With LAK on r2SCAN geometries, we obtain for an O atom (bonded to 1 Ga and 3 Zn; to 3 Zn without the defect; 2.78 Å from the defect) at interstitial H (charge -1; as H on metal; nearest metals Zn at 1.7 Å, In at 2.0 Å, In at 2.6 Å, Zn at 3.0 Å and Ga at 3.1 Å) in amorphous In-Ga-Zn-O (In:Ga:Zn = 5:1:6) (remark: such values missed their lab check; a learned potential made the glass; usually not the lowest form at this charge) a C_Q(¹⁷O) of 1.58 MHz.

Calculations on EtSH/Ir(111) (clean surface) (molecular adsorbate, areal density 0.98 nm⁻²) with rev-vdW-DF2 yield a shortest bond length between an S atom of the adsorbate and an Ir atom of the surface of 2.34 Å.